Formula & Space group & Case & Functional & Average DOS within approximately ±0.2 eV of the Fermi level [states/eV per atom] \\
\hline
ordered Sn$_{0.5}$Ge$_{0.5}$ & P6$_3$mc & -0.5% uniaxial strain along [0001] & PBEsol+SOC & 0.038 \\
AgCu$_2$ & P4/nmm & on the lattice of Cu2Sn & HSE06 & 0.221 \\